Calculated properties

[r2SCAN] CoTe (P63/mmc): volume = 18.7 Å³ per atom